First-principles data

Tl₂Ga₂Te₃Se [Fmm2] was studied in SevenNet-l3i5 (machine-learned potential), where its volume equals 31.4 Å³ per atom.

Within PBE, a Hg-for-In substitution in H₂InCrO₄ [Pm] (1 in 4) is found to have a substitution energy of 3.47 eV.

Within r2SCAN+D3(BJ), a neutral As-on-P antisite (site 2 of 2) in In₇P₂As₅ [R3m] (42-atom cell, from the pure elements) (remark: doubtful: it includes the strain energy of another functional's geometry) is found to have a formation energy of -0.08 eV.

Within PBE, a (0 0 1)-oriented Fe surface [Fm-3m] (13.6 Å film) (remark: doubtful: it includes the strain energy of another functional's geometry) is found to have a surface energy of 3.56 J/m². Experimentally, Fe (Im-3m) has a mean surface energy of 1.95 J/m².

a (0 0 1)-oriented ZrTa₂C₃ surface [Immm] (9.6 Å film) was studied in r2SCAN, where its work function equals 4.33 eV.

Within PBEsol, a (010) film of CrMnAs2 (about 12 Å thick (on the ordered crystal's own axes)) is found to have a work function of 3.86 eV.

Within MACE-MPA-0 (machine-learned potential), Ba4Ru2TaNbO12 [I4/mmm] is found to have a volume of 14.0 Å³ per atom.

a (1 1 1)-oriented YSn₃ surface [Pm-3m] (10.6 Å film) was studied in PBEsol+SOC (remark: doubtful), where its density of states within about 0.2 eV of the Fermi level equals 0.589 states/eV per atom.